PtZrTiSe6 [Cm] by r²SCAN+rVV10 → theoretical density 6.412 g/cm3, mean NN distance 2.529 Å, unit cell dimension a 18.44 Å, length of lattice vector b 3.691 Å, lattice parameter c 6.150 Å, β (conventional cell) 90.70 deg
Zn4CuLi3Pd4Ba4 [#160] by DFT (r2SCAN) → theoretical density 5.701 g/cm3, mean NN distance 2.717 Å, unit cell dimension a 8.939 Å, lattice parameter c 16.68 Å, mean distance between the copper site and the 6 closest atoms 2.641 Å
ordered Sn0.75Si0.25O2 [#121] by hybrid DFT (HSE06) → theoretical density 6.779 g/cm3, mean NN distance 1.868 Å, unit cell dimension a 4.871 Å, lattice parameter c 10.57 Å, mean first-shell distance ⟨R⟩ for the Sn site 2.087 Å
LaMgAl4 [F-43m] by DFT-PBEsol → theoretical density 3.658 g/cm3, mean NN distance 2.948 Å, unit cell dimension a 7.896 Å, mean distance between the lanthanum site and the 16 closest atoms 3.309 Å
Ba3SiO [#221] by DFT (r2SCAN) → theoretical density 4.911 g/cm3, mean NN distance 2.903 Å, unit cell dimension a 5.363 Å, mean distance between the barium site and the 2 closest atoms 2.681 Å
Na3PTe4 [Pmn21] by hybrid DFT (HSE06) → theoretical density 3.791 g/cm3, mean NN distance 2.754 Å, unit cell dimension a 8.950 Å, length of lattice vector b 7.147 Å, lattice parameter c 8.360 Å, mean first-shell distance ⟨R⟩ for the Te site 2.479 Å
full-Heusler GaMnCo2 by DFT (r2SCAN) → theoretical density 8.791 g/cm3, mean NN distance 2.459 Å, unit cell dimension a 5.680 Å, minimum Co–neighbor distance d_min 2.459 Å; vs expt.: a = 5.77 Å (L21, 298 K)
Al2Cd2Y [#139] by DFT (r2SCAN) → theoretical density 5.666 g/cm3, mean NN distance 2.799 Å, unit cell dimension a 4.236 Å, lattice parameter c 12.01 Å, mean distance between the cadmium site and the 5 closest atoms 2.691 Å
ordered AuCd0.5Zn0.5 [#123] by DFT (r2SCAN) → theoretical density 13.76 g/cm3, mean NN distance 2.769 Å, unit cell dimension a 3.143 Å, lattice parameter c 6.985 Å, mean distance between the cadmium site and the 12 closest atoms 3.017 Å
ZnMg5SSe5 [#146] by hybrid DFT (HSE06) → theoretical density 3.382 g/cm3, mean NN distance 2.481 Å, unit cell dimension a 7.199 Å, lattice parameter c 20.14 Å, mean distance between the zinc site and the 4 closest atoms 2.476 Å
Rb2NaZnF6 [Fm-3m] by DFT-PBEsol → theoretical density 4.134 g/cm3, mean NN distance 2.189 Å, unit cell dimension a 8.433 Å, mean distance between the rubidium site and the 12 closest atoms 2.986 Å
FeMoTi [#74] by DFT-PBEsol → theoretical density 7.830 g/cm3, mean NN distance 2.554 Å, unit cell dimension a 5.006 Å, length of lattice vector b 5.052 Å, lattice parameter c 6.697 Å, mean distance between the titanium site and the 16 closest atoms 2.924 Å